First-principles data

Crystal	Space group	System	Method	Remark	Result
tetragonal HfZr3O8	I-42m, tetragonal	neutral Cu interstitial defect (Cu_i), 24-atom cell	PBE	-	net spin moment of the cell 1 μB; largest spin moment on one atom 0.071 μB
hexagonal WMoS2Se2	P-6m2, hexagonal	neutral antisite S on the Mo sublattice (SMo), 24-atom cell	PBE0	doubtful	net spin moment of the cell 0.500 μB; largest spin moment on one atom 0.467 μB
monoclinic TaSbO5	Pm, monoclinic	substitutional N on the O site (NO) (next to 2 Sb), 1 in 20	PBEsol	-	net spin moment of the cell 1 μB; largest spin moment on one atom 0.673 μB
trigonal In2Ga3AlSb6	P3m1, trigonal	neutral Ga-site vacancy (VGa) (site 2 of 3), 36-atom cell	PBE	doubtful	net spin moment of the cell 0.919 μB
rhombohedral Ge5SiN8	R-3m, rhombohedral	substitutional Bi on the Ge site (BiGe) (4-fold site), 1 in 10	PBEsol+D3	doubtful	net spin moment of the cell 0.319 μB; largest spin moment on one atom 0.042 μB
tetragonal CsAlO2 (cesium aluminate)	I41/amd, tetragonal	substitutional Hg on the Al site (HgAl), under -1% of biaxial strain in the (001) plane, 1 in 8	PBEsol	-	net spin moment of the cell 1 μB; largest spin moment on one atom 0.122 μB
tetragonal Hf2SnSiO8	I-4m2, tetragonal	neutral Si-site vacancy (VSi), 48-atom cell	r2SCAN	-	net spin moment of the cell 4 μB; largest spin moment on one atom 0.732 μB
cubic Al4As3P	P-43m, cubic	neutral P-site vacancy (VP), 32-atom cell	TPSS	-	net spin moment of the cell 1 μB; largest spin moment on one atom 0.041 μB